| formula | symmetry | method | mean atomic volume [Å3/atom] |
|---|---|---|---|
| DyCo2AsP | Cmcm | DFT (PBE) | 16 |